Calculated properties

## orthorhombic Zr3Pt in Cmcm, orthorhombic
r2SCAN meta-GGA results
Drude plasma energy ħΩ_p: 2.62 eV
Fermi velocity vF (rms): 2.40 ×10⁵ m/s
product of resistivity and mean free path: 19.3 ×10⁻¹⁶ Ω m²
lowest plasma frequency ωp: 2.11 eV
largest intraband plasma frequency: 3.10 eV
resistivity × MFP along the best axis: 14.8 ×10⁻¹⁶ Ω m²

## Y8Si3PS4 in R-3m
r2SCAN meta-GGA results
Drude plasma energy ħΩ_p: 2.90 eV
Fermi velocity vF (rms): 6.39 ×10⁵ m/s
product of resistivity and mean free path: 38.4 ×10⁻¹⁶ Ω m²
lowest plasma frequency ωp: 2.82 eV
largest intraband plasma frequency: 2.94 eV
resistivity × MFP along the best axis: 36.7 ×10⁻¹⁶ Ω m²

## orthorhombic SrCa6Ni2 in Immm, orthorhombic
r2SCAN meta-GGA results
Drude plasma energy ħΩ_p: 2.15 eV
Fermi velocity vF (rms): 2.80 ×10⁵ m/s
product of resistivity and mean free path: 32.0 ×10⁻¹⁶ Ω m²
lowest plasma frequency ωp: 2.07 eV
largest intraband plasma frequency: 2.28 eV
resistivity × MFP along the best axis: 28.9 ×10⁻¹⁶ Ω m²

## tetragonal Sc4Mg in I4/mmm, tetragonal
r2SCAN meta-GGA results
Drude plasma energy ħΩ_p: 2.73 eV
Fermi velocity vF (rms): 3.32 ×10⁵ m/s
product of resistivity and mean free path: 23.3 ×10⁻¹⁶ Ω m²
lowest plasma frequency ωp: 2.09 eV
largest intraband plasma frequency: 2.99 eV
resistivity × MFP along the best axis: 19.6 ×10⁻¹⁶ Ω m²